First-principles data

crystal & case & functional & remark & In 1s binding energy shift without final-state effects, relative to the In average in the defect-free film [eV] & initial-state contribution to the In 1s binding energy shift, referenced to the same atom with no defect present [eV] \\
\hline
am-InGaZnO4 & In atom (bonded to 5 O; 3.18 Å from the defect) at interstitial H (charge +1; as a hydroxyl; nearest metals Ga at 2.5 Å, Zn at 2.6 Å, Zn at 2.7 Å, In at 2.7 Å and Zn at 3.1 Å) & DFT-r2SCAN & not checked against measurements; a learned potential made the glass; without the cell's charged background, about 0.2 eV higher per unit of positive charge; with the core hole its sign may differ & -0.39 & -0.05 \\
amorphous In-Ga oxide (In:Ga = 3:1) & In atom (bonded to 6 O; 2.56 Å from the defect) at interstitial H (charge +1; as a hydroxyl; nearest metals Ga at 2.3 Å, In at 2.6 Å, In at 2.8 Å, In at 3.0 Å and In at 3.0 Å) & DFT-r2SCAN & not checked against measurements; a learned potential made the glass; without the cell's charged background, about 0.2 eV higher per unit of positive charge; with the core hole its sign may differ & 0.03 & 0.08 \\
non-crystalline In-Ga oxide of metal composition In:Ga = 1:2 & In atom (bonded to 5 O; 2.63 Å from the defect) at interstitial H (charge -1; as a hydroxyl; nearest metals In at 2.6 Å, In at 2.7 Å, Ga at 2.9 Å, Ga at 3.0 Å and Ga at 3.2 Å) & DFT-r2SCAN & not checked against measurements; a learned potential made the glass; metals trap two of the electrons, and in HSE06 such forms are almost never as stable as charge +1; includes a lasting rearrangement of the glass; without the cell's charged background, about 0.2 eV higher per unit of positive charge; with the core hole its sign may differ & -0.22 & -0.33 \\
amorphous In-Zn oxide (In:Zn = 1:3) & In atom (bonded to 6 O; 3.86 Å from the defect) at an O vacancy holding one H (charge +1; as H on metal; the missing O was bonded to 2 In and 2 Zn; nearest metals Zn at 1.8 Å, Zn at 2.3 Å, In at 2.5 Å, In at 2.6 Å and Zn at 2.8 Å) & DFT-r2SCAN & not checked against measurements; a learned potential made the glass; without the cell's charged background, about 0.2 eV higher per unit of positive charge; with the core hole its sign may differ & -0.26 & -0.01 \\
non-crystalline In-Ga oxide of metal composition In:Ga = 1:1 & In atom (bonded to 6 O; 2.74 Å from the defect) at an O vacancy (charge +2; the missing O was bonded to 3 In and 1 Ga; nearest metals Ga at 2.0 Å, In at 2.3 Å, In at 2.5 Å, In at 2.7 Å and In at 3.3 Å) & DFT-r2SCAN & not checked against measurements; a learned potential made the glass; without the cell's charged background, about 0.2 eV higher per unit of positive charge; with the core hole its sign may differ & -0.07 & 0.14 \\
non-crystalline In-Zn oxide of metal composition In:Zn = 1:1 & In atom (bonded to 5 O; to 6 O without the defect; 2.57 Å from the defect) at an O vacancy (charge +2; the missing O was bonded to 3 In and 1 Zn; nearest metals Zn at 2.1 Å, In at 2.4 Å, In at 2.6 Å, In at 2.7 Å and Zn at 2.8 Å) & DFT-r2SCAN & not checked against measurements; a learned potential made the glass; without the cell's charged background, about 0.2 eV higher per unit of positive charge; with the core hole its sign may differ & 0.06 & 0.27 \\
amorphous In-Ga-Zn oxide (In:Ga:Zn = 4:1:1) & In atom (bonded to 5 O; 3.98 Å from the defect) (the higher in shift of 2 such) at an O vacancy (charge 0; the missing O was bonded to 2 In and 1 Ga; nearest metals In at 1.6 Å, In at 1.8 Å, Ga at 2.8 Å, In at 3.2 Å and In at 3.9 Å) & DFT-r2SCAN & not checked against measurements; a learned potential made the glass; includes a lasting rearrangement of the glass; with the core hole its sign may differ & 0.45 & 0.15 \\
amorphous mixed oxide of indium, gallium and zinc in the atomic proportions 5:1:3 & In atom (bonded to 5 O; 3.51 Å from the defect) at interstitial H (charge +1; as a hydroxyl; nearest metals Zn at 2.4 Å, In at 2.6 Å, Ga at 2.6 Å, In at 2.8 Å and In at 3.1 Å) & DFT-r2SCAN & not checked against measurements; a learned potential made the glass; without the cell's charged background, about 0.2 eV higher per unit of positive charge; with the core hole its sign may differ & -0.13 & 0.06 \\
amorphous mixed oxide of indium, gallium and zinc in the atomic proportions 3:1:2 & In atom (bonded to 5 O; to 6 O without the defect; 3.49 Å from the defect) at an O vacancy holding two H (charge 0; as two H on metals; the missing O was bonded to 1 In, 1 Ga and 2 Zn; nearest metals Zn at 1.9 Å, Ga at 1.9 Å, Zn at 2.2 Å, In at 2.8 Å and Ga at 3.4 Å) & DFT-r2SCAN & not checked against measurements; a learned potential made the glass; with the core hole its sign may differ & -0.40 & -0.17 \\
amorphous mixed oxide of indium, gallium and zinc in the atomic proportions 3:2:1 & In atom (with a share of the trapped electrons; neighbours O at 2.13, 2.16, 2.22 and 2.26 Å; nearest metal In at 2.80 Å; 2.09 Å from the defect) at an O vacancy holding one H (charge -1; as H on metal; the missing O was bonded to 2 In and 2 Ga; nearest metals Ga at 2.0 Å, In at 2.1 Å, In at 2.2 Å, Ga at 2.2 Å and In at 3.5 Å) & DFT-r2SCAN & not checked against measurements; a learned potential made the glass; metals trap two of the electrons, and in HSE06 such forms are almost never as stable as charge +1; without the cell's charged background, about 0.2 eV higher per unit of positive charge; with the core hole its sign may differ & 0.10 & 0.13 \\
am-In2O3 & In atom (bonded to 5 O; 2.65 Å from the defect) at interstitial H (charge -1; as a hydroxyl; nearest metals In at 2.6 Å, In at 2.7 Å, In at 2.7 Å, In at 3.2 Å and In at 3.2 Å) & DFT-r2SCAN & not checked against measurements; a learned potential made the glass; it may ionize in a larger cell; metals trap two of the electrons, and in HSE06 such forms are almost never as stable as charge +1; includes a lasting rearrangement of the glass; without the cell's charged background, about 0.2 eV higher per unit of positive charge; with the core hole its sign may differ & 0.23 & 0.13 \\
amorphous In-Ga oxide (In:Ga = 2:1) & In atom (bonded to 5 O and 1 H; to 6 O without the defect; 2.00 Å from the defect) at an O vacancy holding one H (charge -1; as H on metal; the missing O was bonded to 3 In and 1 Ga; nearest metals In at 1.7 Å, Ga at 2.2 Å, In at 2.2 Å, Ga at 2.5 Å and Ga at 3.5 Å) & DFT-r2SCAN & not checked against measurements; a learned potential made the glass; metals trap two of the electrons, and in HSE06 such forms are almost never as stable as charge +1; without the cell's charged background, about 0.2 eV higher per unit of positive charge; with the core hole its sign may differ & 0.53 & 0.03 \\
amorphous mixed oxide of indium, gallium and zinc in the atomic proportions 2:1:1 & In atom (bonded to 5 O; to 6 O without the defect; 2.68 Å from the defect) at an O vacancy (charge +2; the missing O was bonded to 1 In, 2 Ga and 1 Zn; nearest metals Ga at 2.1 Å, Ga at 2.2 Å, In at 2.7 Å, Ga at 3.0 Å and Zn at 3.1 Å) & DFT-r2SCAN & not checked against measurements; a learned potential made the glass; includes a lasting rearrangement of the glass; without the cell's charged background, about 0.2 eV higher per unit of positive charge; with the core hole its sign may differ & 0.26 & 0.06 \\
amorphous mixed oxide of indium, gallium and zinc in the atomic proportions 10:1:1 & In atom (bonded to 6 O; 3.38 Å from the defect) at an O vacancy (charge +2; the missing O was bonded to 2 In and 1 Zn; nearest metals In at 2.1 Å, Zn at 2.2 Å, In at 2.6 Å, In at 3.3 Å and In at 3.4 Å) & DFT-r2SCAN & not checked against measurements; a learned potential made the glass; without the cell's charged background, about 0.2 eV higher per unit of positive charge; with the core hole its sign may differ & 0.10 & -0.14 \\
non-crystalline In-Zn oxide of metal composition In:Zn = 1:2 & In atom (bonded to 6 O; 3.66 Å from the defect) at an O vacancy (charge 0; the missing O was bonded to 2 In and 2 Zn; nearest metals Zn at 1.7 Å, In at 1.8 Å, In at 2.1 Å, Zn at 2.9 Å and Zn at 3.5 Å) & DFT-r2SCAN & not checked against measurements; a learned potential made the glass; it may ionize in a larger cell; with the core hole its sign may differ & -0.04 & 0.01 \\
amorphous mixed oxide of indium, gallium and zinc in the atomic proportions 3:1:1 & In atom (bonded to 5 O; 2.95 Å from the defect) at interstitial H (charge -1; as a hydroxyl; nearest metals In at 2.4 Å, In at 2.5 Å, In at 2.9 Å, Ga at 2.9 Å and Ga at 3.3 Å) & DFT-r2SCAN & not checked against measurements; a learned potential made the glass; metals trap two of the electrons, and in HSE06 such forms are almost never as stable as charge +1; without the cell's charged background, about 0.2 eV higher per unit of positive charge; with the core hole its sign may differ & -0.13 & 0.05 \\